[optB88-vdW] ZnRhSr(110) slab (#62), 7.7 Å film: work function = 3.1 eV
[GGA-PBEsol] HfB2, (10-11) film, about 15 Å thick, with V for the outermost Hf: work function = 4.9 eV
[r²SCAN] Zr2AuB2 (Cmmm), (110) surface, 9.1 Å film: work function = 3.3 eV
[HSE06] TaPd6Cu5 (Cmmm), (010) surface, 5.9 Å film: work function = 4.4 eV
[HSE06] Al2ZnNi3(110) slab (#123), 6.1 Å film: work function = 4.8 eV
[r²SCAN] FeMoTi2(110) slab (#123), 6.4 Å film (remark: doubtful): work function = 4.5 eV
[GGA-PBEsol] GaAuCa(001) slab (#12), 10.7 Å film: work function = 3.0 eV
[LDA] HfCuGe2 (P4/nmm), (100) surface, 9.4 Å film: work function = 4.7 eV